Computed values

At the r2SCAN+rVV10 level, LiMg₄Ru₂H₁₃ (P6₃/mmc, hexagonal) shows an average volume per atom of 8.6 Å³ per atom.